Calculated properties

Compound; Symmetry; Case; Method; Remark; Result
CsMgBiH6; P3m1; -; PBEsol; doubtful: the cell is unstable against strain in DFT; "elastic constant C11 6.93 GPa; elastic constant C12 15.00 GPa; elastic constant C13 7.10 GPa; elastic constant C33 14.44 GPa; elastic constant C44 4.39 GPa"
cubic PbHfO3; -; at 5 GPa; PBEsol; doubtful; elastic constant C11 390.1 GPa
Co; Im-3m; -; PBEsol; doubtful: the cell is unstable against strain in DFT; "elastic constant C11 201.5 GPa; elastic constant C12 252.8 GPa; elastic constant C44 151.7 GPa"
Au4Co2Pd3Sb3; P3m1; -; MACE-MPA-0 (machine-learned potential); -; "elastic constant C11 88.97 GPa; elastic constant C12 96.22 GPa; elastic constant C13 79.81 GPa; elastic constant C33 110.1 GPa; elastic constant C44 -38.13 GPa"
Ti2AgIn; P4mm; -; LDA; doubtful: the cell is unstable against strain in DFT; "elastic constant C11 105.2 GPa; elastic constant C12 166.0 GPa; elastic constant C13 107.8 GPa; elastic constant C33 144.7 GPa; elastic constant C44 82.63 GPa"
tetragonal O2 Ti1; P42/nmc; -; PET-OMat-S+D3(BJ) (machine-learned potential); doubtful: the cell is unstable against strain in DFT; "elastic constant C11 282.8 GPa; elastic constant C12 309.6 GPa; elastic constant C13 68.24 GPa; elastic constant C33 175.8 GPa; elastic constant C44 -129.2 GPa"
Ga2Al3BN6; P3m1; -; MACE-MPA-0 (machine-learned potential); -; "elastic constant C11 202.7 GPa; elastic constant C12 263.8 GPa; elastic constant C13 87.81 GPa; elastic constant C33 417.6 GPa; elastic constant C44 76.22 GPa"
trigonal Ag2 Au3 Cu2 Sn2; P3m1; -; MACE-MPA-0 (machine-learned potential); -; "elastic constant C11 112.6 GPa; elastic constant C12 90.92 GPa; elastic constant C13 68.76 GPa; elastic constant C33 106.8 GPa; elastic constant C44 1.71 GPa"
hexagonal Ba1 O3 Re1; P63/mmc; -; SevenNet-l3i5 (machine-learned potential); doubtful: it relaxed to a cell whose proportions differ from the given one's by over 8%; "elastic constant C11 132.4 GPa; elastic constant C12 72.62 GPa; elastic constant C13 5.16 GPa; elastic constant C33 282.8 GPa; elastic constant C44 -16.60 GPa"
tetragonal O2 Si1; P42/mnm; on the lattice of GeO2; PBE; -; "elastic constant C11 145.8 GPa; elastic constant C12 -50.68 GPa; elastic constant C13 95.42 GPa; elastic constant C33 315.9 GPa; elastic constant C44 121.0 GPa"
cubic Cu2 Ir1 Ti1; F-43m; -; SevenNet-0 (machine-learned potential); -; "elastic constant C11 171.4 GPa; elastic constant C12 174.3 GPa; elastic constant C44 43.44 GPa"
cubic Ag2 S1; Pn-3m; -; r²SCAN; -; "elastic constant C11 50.13 GPa; elastic constant C12 50.56 GPa; elastic constant C44 -1.06 GPa"